## InGeTe2 in R-3m
DFT-r2SCAN results
density: 6.48 g/cm³
energy above competing phases: 124 meV/atom
cohesive energy: 2.89 eV/atom
states at Fermi level: 0.39 per eV per atom

## Ba<sub>4</sub>Zr<sub>3</sub>O<sub>10</sub> in I4/mmm
DFT-r2SCAN results
density: 6.10 g/cm³
energy above competing phases: 0 meV/atom
cohesive energy: 6.66 eV/atom

## CaCrTeO<sub>6</sub> in P312
r2SCAN+rVV10 results
volume: 12.4 Å³/atom

## G-phase Nb<sub>6</sub>Ni<sub>16</sub>Ge<sub>7</sub>
DFT-r2SCAN results
spin polarisation of the current, negative for the minority spin: 0.00 %
lowest plasma frequency of any direction: 1.80 eV
highest plasma frequency of any direction: 1.80 eV
resistivity times mean free path: 26.8 10⁻¹⁶ Ω m²
resistivity times mean free path, along the best axis: 26.8 10⁻¹⁶ Ω m²
resistivity times mean free path, along the worst axis: 26.8 10⁻¹⁶ Ω m²

## Zr<sub>7</sub>Co<sub>3</sub> in P6<sub>3</sub>mc, (10-12) facet, no spin
DFT-r2SCAN results
surface energy: 1.85 J/m2

## strontium gallium tantalate (Sr<sub>2</sub>GaTaO<sub>6</sub>) in I4/m
DFT-HSE06 results
formation energy: -2.86 eV/atom

## ZnGa<sub>2</sub>SnAs<sub>4</sub> in I-42m
r2SCAN+rVV10 results
density: 5.46 g/cm³
energy above competing phases: 6 meV/atom
cohesive energy: 3.27 eV/atom

## alpha-bismuth monobromide
r2SCAN+rVV10 results
bulk modulus: 19 GPa

## Mn3Fe9Rh in P1
DFT-r2SCAN results
density: 7.90 g/cm³
energy above competing phases: 154 meV/atom
cohesive energy: 4.34 eV/atom
states at Fermi level: 0.67 per eV per atom

## Ta<sub>3</sub>Ru<sub>5</sub>B<sub>2</sub> in P4/mbm
DFT-r2SCAN results
density: 13.44 g/cm³
energy above competing phases: -57 meV/atom
cohesive energy: 7.36 eV/atom
states at Fermi level: 0.12 per eV per atom

## La<sub>2</sub>Fe<sub>2</sub>Ge<sub>2</sub>N in C2/m
DFT-r2SCAN results
bulk modulus: 84 GPa

## Ca4NF5 in Immm
DFT-HSE06 results
calculated band gap: 3.58 eV

## Hf<sub>5</sub>Zr<sub>2</sub>N<sub>2</sub> in C2/m, interstitial iron
DFT-PBEsol results
binding energy of one added Fe atom: -0.80 eV
volume that one added Fe atom takes up: 15.2 Å³
change of the cell's net moment with one Fe atom added: 0.00 μB

## HfTi<sub>2</sub>Al<sub>5</sub> in I4/mmm
DFT-r2SCAN results
bulk modulus: 118 GPa

## Zr<sub>3</sub>GeMo<sub>8</sub>O<sub>32</sub> in C2, no spin
r2SCANh results
formation energy: -2.33 eV/atom

## Nb2Ni3Ga in P63/mmc, (20-21) surface
DFT-r2SCAN results
surface energy: 2.39 J/m2